DFT results

| Formula | Method | d(Ta-O) to the leaving ligand in the reactant [Å] | Σ(Wiberg-Mayer bond orders) to the leaving ligand | Inverse compliance constant of the breaking bond [N/m] | Atoms-in-molecules (AIM) charge on the leaving ligand in the reactant [e] | Bond snapping energy (electronic, unrelaxed fragments) [kJ/mol] |
|---|---|---|---|---|---|---|
| gas-phase reaction TaCl4(OEt) → TaCl4 + OEt | PBE0-D3(BJ) | 1.816 | 1.20 | 472 | -0.45 | 493 |
| gas-phase reaction Ta(OEt)5 → Ta(OEt)4 + OEt | PBE0-D3(BJ) | 1.917 | 0.89 | 325 | -0.61 | 528 |